Calculated properties

Crystal  Space group  Case  Method  Remark  Vacuum work function [eV]
Bi₃S₄  R3̄m  two-dimensional (2D) nanosheet, layer count 1  LDA  doubtful  5.09
VPtSe₃Te  -  two-dimensional (2D) nanosheet  WC  doubtful  4.98
WV₂IrO₈  Imm2  (100) face, d_slab = 9.8 Å  vdW-DF-C09  -  5.14
MnAuAg  I4mm  (100) surface, 8.3 Å film  HSEsol  -  4.13
Nb2VAu2  I4/mmm  (001) surface, 7.6 Å film  mBEEF  -  4.94
RbK2PtO4  I-4m2  (100) surface, 12.7 Å film  WC  -  4.25
WRh₂Co  Ama2  (100) face, d_slab = 8.5 Å  r2SCAN  doubtful  5.18
Ba₂Zn  I4/mmm  (110) face, d_slab = 8.6 Å  LDA  -  1.22
ZrCoPt₂  -  thin (100)-oriented layer, ~8 Å thick ({110} of the parent tetragonal lattice), outermost Co replaced by Ni  HSE06  doubtful  4.44
MnSbTe  P2₁/c  (001) face, d_slab = 5.9 Å  PBEsol+SOC  -  4.42
CaPt₂Ga₂  P4/nmm  (100) face, d_slab = 4.1 Å  HISS+SOC  -  3.78
Ti4RuAg  P4/mmm  (110) surface, 4.2 Å film  PBEsol  -  4.12
La₃Rh₂NiSn₃  P6̄2m  (101̄0) face, d_slab = 19.4 Å  LDA  -  2.93
ordered In₂SSe₁.₅Te₀.₅  Pm  two-dimensional (2D) nanosheet, 2L  SG4  doubtful  5.55
AgCuAu2Sn2  Cmme  (110) surface, 8.0 Å film  r²SCAN+SOC  -  4.54
Cr₂Mn  P3̄m1  (0001) face, d_slab = 12.2 Å  r2SCAN  doubtful  4.07
Hf2Au3Cu  -  (110) film, about 7 Å thick, with Ag for the outermost Au  r2SCAN  -  4.54
MgSc₄Al₅  P4/mmm  (110) face, d_slab = 8.9 Å  HSE06  -  3.68
BaRuP  P4/nmm  (100) face, d_slab = 4.0 Å  HSEsol+SOC  -  3.52
Zr₂Co₂Al  Immm  (010) face, d_slab = 10.4 Å  r2SCAN  -  4.19
Pd₅Al₆  C2/m  (110) face, d_slab = 11.0 Å  HSE06  -  4.23
YScFe₂CGe₂  Cm  (010) face, d_slab = 5.8 Å  HSE06  doubtful  4.07
Y₂NiZn  P4/mmm  (110) face, d_slab = 9.7 Å  PBEsol  -  3.29
AgCuSn  F4̄3m  (110) face, d_slab = 4.3 Å  PBEsol  -  4.32
LiNd₂O₃H  Immm  (010) face, d_slab = 5.5 Å  PBEsol  -  2.70
KIrF6  R-3m  (11-20) surface, 11.4 Å film  PBEsol  -  6.98
Zr₄ZnSb  P4/mcc  (101) face, d_slab = 6.5 Å  SG4  -  3.58
W5Ag  Cmmm  (010) surface, 13.9 Å film  HISS  -  4.28
Sc₆Ru₅Ge  Immm  (001) face, d_slab = 13.5 Å  HSE06  -  4.03
W₇Mo₅  C2/m  (100) face, d_slab = 6.7 Å  r2SCAN  -  4.80
MoRu₂Si  P4/mmm  (110) face, d_slab = 6.0 Å  PBEsol  -  4.77
ScAl₂Si  I4̄m2  (100) face, d_slab = 5.8 Å  r²SCAN+D3(BJ)  -  3.81